Compound & Symmetry & Case & Method & Remark & Result \\
\hline
Ge6Si5C & No. 25 & In_Si (site 2 of 5), 1 in 20 & SevenNet-l3i5 (machine-learned potential) & - & energy of substitution -0.11 eV \\
Mo3S5Te & - & I_S (site 3 of 5) in a sheet, 1 in 15 & DFT-LDA & doubtful & work function Φ 4.10 eV \\
Pb8Te(001) & No. 139 & 10.0 Å film & HSEsol & - & work function Φ 3.93 eV \\
TaSnSe2(11-20) & No. 194 & 8.5 Å film & HSE & - & work function Φ 4.30 eV \\